DFT results

Task: estimate the DFT (LDA) result for CuAl3Ga2O8 (space group Imm2) (remark: doubtful: it includes the strain energy of another functional's geometry).
Answer: alloy formation enthalpy from the F-43m parent compounds CuGa5O8 and CuAl5O8 25.98 meV per atom